When an O atom (bonded to 2 Ga and 1 Zn; 3.07 Å from the defect) at interstitial H (charge -1; as a hydroxyl; nearest metals Ga at 2.4 Å, Ga at 2.5 Å, Zn at 2.5 Å, Zn at 3.2 Å and In at 3.4 Å) in low-density a-InGaZnO₄ model with ρ = 4.75 g·cm⁻³ is calculated with HSE06 on r2SCAN geometries (remark: such values missed their lab check; a learned potential made the glass; metals trap two of the electrons, and in HSE06 such forms are almost never as stable as charge +1; includes a lasting rearrangement of the glass), the quadrupole coupling C_Q of ¹⁷O is 5.36 MHz.